At the DFT (r2SCAN) level, a Zn atom (bonded to 4 O; 2.73 Å from the defect) at an O vacancy (charge 0; the missing O was bonded to 3 In and 1 Zn; nearest metals In at 1.4 Å, In at 2.0 Å, In at 2.7 Å, Zn at 2.7 Å and Ga at 3.1 Å) in non-crystalline InGaZnO4 formed by cooling at 3 kelvin per picosecond (remark: not checked against measurements; a learned potential made the glass; it may ionize in a larger cell; with the core hole its sign may differ) shows an initial-state Zn 1s binding-energy shift (relative to its element's mean in the defect-free film) of 0.40 eV and an initial-state Zn 1s binding-energy shift (relative to the same atom without the defect) of 0.38 eV.